Calculated properties

compound & symmetry & functional & magnetization M [μB/atom] \\
\hline
CuRbSe & I4₁/amd, tetragonal & r²SCAN+rVV10 & 0.00 \\
γ′-V₂O₅ & - & r2SCAN & 0.00 \\
Pd₃Mn₃Ge₂As & P6̄2m, hexagonal & r2SCAN & 1.18 \\
AlNaSe₂ & Pna2₁, orthorhombic & r2SCAN & 0.00 \\
delta-Pd2Al3 & P-3m1 & rev-vdW-DF2 & 0.00 \\
NaI & Fm-3m & r2SCAN & 0.00 \\
Li2MgPb & F-43m & PBEsol & 0.00 \\
Cu₄KP₂ & R3̄m, rhombohedral & r2SCAN & 0.00 \\